Calculated properties

optB86b-vdW predicts that Ba2CdAs2 (Cmc21) has a net magnetic moment of 0.0 μB/atom.
DFT (r2SCAN) gives La3Mg4In4 (Immm) a net magnetic moment of 0.0 μB/atom.
DFT (r2SCAN) predicts that Hg₄CdSe₅ (I4̄m2, no. 119) has a net magnetic moment of 0.0 μB/atom.
DFT (r2SCAN) predicts that PbGd₂O₂ (I4/mmm, no. 139) has a net magnetic moment of 0.0 μB/atom.
DFT (r2SCAN) gives Sc₄Pt₃Ga (R3m, no. 160) a net magnetic moment of 0.0 μB/atom.
hybrid DFT (HSE06) predicts that Mg₂CdSe₃ (Cc, no. 9) has a net magnetic moment of 0.0 μB/atom.
DFT (r2SCAN) predicts that NiGeAs (Pmn2₁, no. 31) has a net magnetic moment of 0.0 μB/atom.
DFT (r2SCAN) predicts that CoSc8Al7F48 (R-3) (remark: the magnetic order is undecided) has a net magnetic moment of 0.1 μB/atom.
DFT (r2SCAN) gives CuZr₄Te₈ (F4̄3m, no. 216) a net magnetic moment of 0.0 μB/atom.
DFT (r2SCAN) gives Ba₂₄Sr₁₁TiO₃₆ (P1, no. 1) (remark: the magnetic order is undecided) a net magnetic moment of 0.0 μB/atom.
r2SCAN+U predicts that Y₂NiF₈ (C2/m, no. 12) (remark: the magnetic order is undecided) has a net magnetic moment of 0.0 μB/atom.
r2SCAN+rVV10 predicts that Mo₃I₈ (P2₁/c, no. 14) has a net magnetic moment of 0.0 μB/atom.
DFT (r2SCAN) predicts that NiCo₃Sb₃S₅ (R3, no. 146) has a net magnetic moment of 0.2 μB/atom.
r2SCAN+rVV10 predicts that Y2FeC2 (Pnma) has a net magnetic moment of 0.1 μB/atom.
DFT (PBEsol) gives bismuth oxytelluride (I4/mmm, no. 139) a net magnetic moment of 0.0 μB/atom.
DFT (r2SCAN) predicts that LaRhAs (I4₁md, no. 109) has a net magnetic moment of 0.0 μB/atom.
DFT (r2SCAN) gives CoRu₃ (P6₃/mmc, no. 194) a net magnetic moment of 0.0 μB/atom.
DFT (r2SCAN) predicts that Sc₂Mg₂Zr (I4/mmm, no. 139) (remark: the magnetic order is undecided) has a net magnetic moment of 0.2 μB/atom.
DFT (r2SCAN) predicts that MnRuSn4 (I422) (remark: the magnetic order is undecided) has a net magnetic moment of 0.0 μB/atom.
DFT (r2SCAN) gives Pd₅Ga₂Si (Pbam, no. 55) a net magnetic moment of 0.0 μB/atom.
r2SCAN+rVV10 predicts that La₅Ge₂C₂ (Pnma, no. 62) has a net magnetic moment of 0.0 μB/atom.
hybrid DFT (HSE06) gives LiScGeO4 (Pnma) a net magnetic moment of 0.0 μB/atom.
DFT (r2SCAN) predicts that Pr15YI16O80 (C2) (remark: 4f moments left out) has a net magnetic moment of 0.0 μB/atom.
DFT (r2SCAN) predicts that ZrAuZn4 (P6/mmm) has a net magnetic moment of 0.0 μB/atom.
DFT (r2SCAN) predicts that Sm₂Fe₄Co₁₃ (C2/m, no. 12) (remark: 4f moments left out) has a net magnetic moment of 1.7 μB/atom.
revTPSS predicts that Ni₂Zn₃Ge (Fd3̄m, no. 227) has a net magnetic moment of 0.0 μB/atom.
r2SCAN0 predicts that Y₁₆PdAl₁₅O₄₈ (P1̄, no. 2) (remark: the magnetic order is undecided) has a net magnetic moment of 0.0 μB/atom.
r2SCAN+rVV10 gives nadorite (PbSbO₂Cl) a net magnetic moment of 0.0 μB/atom.
DFT (r2SCAN) gives Ni₂₁Ga₂B₆ (Fm3̄m, no. 225) (remark: the magnetic order is undecided) a net magnetic moment of 0.1 μB/atom.
DFT (PBEsol) gives MnNi4 (I4/m) a net magnetic moment of 0.0 μB/atom. As measured, Ni0.8Mn0.2 (alloy) has a saturation moment per atom of 0.43 μB (96 K, at elevated temperature, not extrapolated to 0 K, magnetization).
DFT (PBEsol) gives Sc32OsSb31 (Im-3m) a net magnetic moment of 0.0 μB/atom.
DFT (r2SCAN) predicts that G-phase Hf₆Ni₁₆Si₇ has a net magnetic moment of 0.0 μB/atom.